DFT results

[DFT-r2SCAN] rock-salt OYb: density = 11.56 g/cc, cohesion energy = 5.61 eV/atom, DOS at EF = 0.51 per eV per atom
[r²SCAN+rVV10] orthorhombic BeN₂Si (Pna2₁, No. 33): density = 3.25 g/cc, decomposition energy ΔEd (compound minus competing phases) = -150 meV atom⁻¹, cohesion energy = 6.03 eV/atom [observed: density 3.24 g/cm³ (298 K, X-ray)]
[r²SCAN+rVV10] RbNi3AlO8 (R3m): density = 3.84 g/cc, decomposition energy ΔEd (compound minus competing phases) = 9 meV atom⁻¹, cohesion energy = 4.82 eV/atom
[r²SCAN+rVV10] BrIOPb₂ (Cmme, No. 67): density = 7.39 g/cc, cohesion energy = 3.44 eV/atom
[DFT-r2SCAN] EuPdAs (P63/mmc): density = 8.33 g/cc, decomposition energy ΔEd (compound minus competing phases) = -71 meV atom⁻¹, cohesion energy = 4.21 eV/atom, DOS at EF = 1.29 per eV per atom
[DFT-r2SCAN] KRhSb (P4/nmm): density = 4.58 g/cc, decomposition energy ΔEd (compound minus competing phases) = 28 meV atom⁻¹, cohesion energy = 3.44 eV/atom, DOS at EF = 0.56 per eV per atom
[DFT-r2SCAN] B₂Zr (Pm3̄m, No. 221): density = 5.59 g/cc, decomposition energy ΔEd (compound minus competing phases) = 1146 meV atom⁻¹, cohesion energy = 5.94 eV/atom, DOS at EF = 0.41 per eV per atom [observed: B2Zr (P6/mmm): cohesive energy 484.15 kcal/mol, or 6.9983 eV per atom (derived from the formation enthalpy); B2Zr (hexagonal, hP3, P6/mmm): density 6.1 g/cm³]
[DFT-r2SCAN] Au₂GdLuSi₂ (P6̄m2, No. 187): density = 10.89 g/cc, decomposition energy ΔEd (compound minus competing phases) = -5 meV atom⁻¹, cohesion energy = 4.94 eV/atom, DOS at EF = 0.27 per eV per atom
[DFT-r2SCAN] GeNbSc (Pnma, No. 62): density = 6.18 g/cc, decomposition energy ΔEd (compound minus competing phases) = 80 meV atom⁻¹, cohesion energy = 5.42 eV/atom, DOS at EF = 0.62 per eV per atom
[DFT-r2SCAN] L12 LaTl₃ (Pm3̄m, No. 221): density = 10.88 g/cc, decomposition energy ΔEd (compound minus competing phases) = -61 meV atom⁻¹, cohesion energy = 2.97 eV/atom, DOS at EF = 0.57 per eV per atom
[r²SCAN+D4] F₄Ge (I4̄3m, No. 217): density = 3.28 g/cc, decomposition energy ΔEd (compound minus competing phases) = 10 meV atom⁻¹ [observed: density 3.148 g/cm³ (solid)]
[DFT-r2SCAN] BF₈Nb (Cmcm, No. 63): density = 3.06 g/cc, decomposition energy ΔEd (compound minus competing phases) = 39 meV atom⁻¹, cohesion energy = 5.13 eV/atom
[DFT-r2SCAN] Li3Hg (I-43m): density = 5.14 g/cc, decomposition energy ΔEd (compound minus competing phases) = 43 meV atom⁻¹, cohesion energy = 1.54 eV/atom, DOS at EF = 0.31 per eV per atom
[DFT-r2SCAN] CLaSi₂W₂ (P4/mmm, No. 123): density = 9.71 g/cc, decomposition energy ΔEd (compound minus competing phases) = -4 meV atom⁻¹, cohesion energy = 6.56 eV/atom, DOS at EF = 0.38 per eV per atom
[DFT-r2SCAN] BDyS₃ (P6₃/m, No. 176): density = 3.98 g/cc, decomposition energy ΔEd (compound minus competing phases) = 126 meV atom⁻¹
[r²SCAN+U] FeNa₂O₄Ru (P2/m, No. 10): density = 5.20 g/cc, decomposition energy ΔEd (compound minus competing phases) = 24 meV atom⁻¹
[DFT-PBE] GeTiY (I4/mmm, No. 139): density = 5.47 g/cc, decomposition energy ΔEd (compound minus competing phases) = 23 meV atom⁻¹, cohesion energy = 5.09 eV/atom, DOS at EF = 0.83 per eV per atom
[DFT-PBE] ordered Hf₀.₅Ti₀.₅O₂ (P2/c, No. 13): density = 7.06 g/cc, decomposition energy ΔEd (compound minus competing phases) = 29 meV atom⁻¹, cohesion energy = 7.26 eV/atom [observed: Hf0.5Ti0.5O2 (Pbcn): density 7.21 g/cm³]
[DFT-r2SCAN] SrRh6Sb4 (P-6m2): density = 9.76 g/cc, cohesion energy = 4.66 eV/atom, DOS at EF = 0.53 per eV per atom
[DFT-r2SCAN] LiFePt2 (P4/mmm): density = 13.94 g/cc, decomposition energy ΔEd (compound minus competing phases) = 72 meV atom⁻¹, cohesion energy = 4.84 eV/atom, DOS at EF = 0.39 per eV per atom
[DFT-r2SCAN] Ca4GdO(BO3)3 (Cm): density = 3.76 g/cc, decomposition energy ΔEd (compound minus competing phases) = -1 meV atom⁻¹, cohesion energy = 6.51 eV/atom [observed: density 3.736 g/cm³ (single crystal, calculated from X-ray cell)]
[r²SCAN+U+rVV10] CrO₃Ti (Ibca, No. 73): density = 4.71 g/cc
[r²SCAN+U] ordered UO₂Br₀.₅Cl₁.₅ (C2/m, No. 12): density = 3.32 g/cc
[r²SCAN+U] Ca₂MnO₆Te (Fm3̄m, No. 225): density = 4.76 g/cc, decomposition energy ΔEd (compound minus competing phases) = 127 meV atom⁻¹
[r²SCAN+rVV10] B₂C₈HgN₈ (P3̄m1, No. 164): density = 2.31 g/cc, decomposition energy ΔEd (compound minus competing phases) = 680 meV atom⁻¹, cohesion energy = 5.60 eV/atom
[DFT-PBE] NOP (C2, No. 5): density = 1.79 g/cc, decomposition energy ΔEd (compound minus competing phases) = 84 meV atom⁻¹, cohesion energy = 4.97 eV/atom
[DFT-PBE] spinel MgO₄Rh₂, nonmagnetic calculation: density = 6.09 g/cc, cohesion energy = 4.89 eV/atom
[r²SCAN+U] Ba₂Cr₂CsF₁₁ (I4/mmm, No. 139): density = 4.34 g/cc
[DFT-r2SCAN] Ge₂Te₂Tl₃Zr₂ (I4/mmm, No. 139): density = 8.73 g/cc, cohesion energy = 3.90 eV/atom, DOS at EF = 0.38 per eV per atom
[DFT-r2SCAN] B₂CoRe₂ (Immm, No. 71): density = 15.35 g/cc, cohesion energy = 6.68 eV/atom, DOS at EF = 0.54 per eV per atom
[r²SCAN+rVV10] Hg₂O (P3₁12, No. 151): density = 11.99 g/cc, cohesion energy = 1.72 eV/atom
[DFT-r2SCAN] BaO₃Rh (Pm3̄m, No. 221): density = 7.36 g/cc, decomposition energy ΔEd (compound minus competing phases) = 101 meV atom⁻¹, cohesion energy = 4.96 eV/atom, DOS at EF = 0.68 per eV per atom